Simulation summary

r2SCAN+rVV10 run on Fe2CoNi (space group Cm, No. 8), neutral nickel vacancy (V(Ni)), 36-atom cell finished: maximum site-projected spin moment = 2.920 μ_B
LDA+U run on Rb2NaMnF6 (space group I4/mmm), (100) surface, 11.7 Å film finished: maximum site-projected spin moment = 3.713 μ_B
PBEsol run on Sr2OTe (space group P4/nmm, No. 129), bismuth at the tellurium position (Bi(Te)), 1 in 8 (remark: doubtful: differences from other cells or methods may come from unequal k-meshes, smearings or other settings) finished: maximum site-projected spin moment = 0.447 μ_B
r²SCAN run on AgCu2BiF8 (space group I-4, No. 82) finished: maximum site-projected spin moment = 0.756 μ_B
r²SCAN run on 6H-BaFeO3, boron at the oxygen position (B(O)) (site 1 of 2), 1 in 18 finished: maximum site-projected spin moment = 3.823 μ_B
HISS run on Mn2GeO4, (010)-oriented film, about 14 Å thick (remark: not the ground state) finished: maximum site-projected spin moment = 4.384 μ_B
TASK run on Cs4RhO4 (space group C2/m, No. 12) finished: maximum site-projected spin moment = 1.653 μ_B
r2SCAN+rVV10 run on CrSeBr (space group Pmmn, No. 59), isolated sheet, 2 layers finished: maximum site-projected spin moment = 3.027 μ_B, orbital magnetic moment μL of the most magnetic species = 0.002 μ_B
HISS run on YMoO3 (space group Pnma, No. 62), (1 0 0) surface, 11.8 Å film (remark: not the ground state) finished: maximum site-projected spin moment = 1.962 μ_B
r2SCAN+rVV10 run on BaNi4O8 (space group R-3m, No. 166) finished: maximum site-projected spin moment = 1.636 μ_B
HSE12s run on Mg6VCrO8 (space group P4/mmm, No. 123) finished: maximum site-projected spin moment = 3.412 μ_B
LDA run on Mg2VI6 (space group P-31m, No. 162), isolated sheet, 2 layers finished: maximum site-projected spin moment = 2.478 μ_B
PBEsol run on LaCoNiAs2, (100)-oriented film, about 8 Å thick, with Nd for the outermost La finished: maximum site-projected spin moment = 3.324 μ_B
N12 run on Co2TeO3Cl2 (space group P21/m) finished: maximum site-projected spin moment = 2.468 μ_B
mTASK run on VAl4O7 (space group Cmcm, No. 63) finished: maximum site-projected spin moment = 2.815 μ_B
r²SCAN run on Sr2SnO4 (space group P42/ncm, No. 138), molybdenum at the tin position (Mo(Sn)), 1 in 4 (remark: doubtful: differences from other cells or methods may come from unequal k-meshes, smearings or other settings) finished: maximum site-projected spin moment = 1.205 μ_B